Computed values

1. aqueous [Cd(C3H2O4)(OH)(H2O)3]⁻, distorted trigonal bipyramidal, singlet, ligand bound by 1 carboxyl O; ligand, in any protonation state: malonate: ωB97M-V/SMD//B3LYP-D4 with no outer waters partial charge on Cd from IAO population analysis 1.56 e, IAO partial charge summed over the malonate ligand -1.67 e, q_IAO(OH ligand) -0.81 e, average net charge per water ligand from IAO population analysis -0.03 e, net atomic charge of the most positive H from IAO population analysis 0.420 e